Calculated properties

When a substitutional Fe impurity at the Sn site in hexagonal Cu3Sn (P6_3/mmc) (1 in every 6 substituted) is calculated with HSE06 hybrid DFT, the density of states within about 0.4 eV of the Fermi level is 0.239 states/eV per atom, the spin polarisation near the Fermi level is -6.50 %, the net spin moment of the cell is 3.543 μB and the largest spin moment on one atom is 3.553 μB.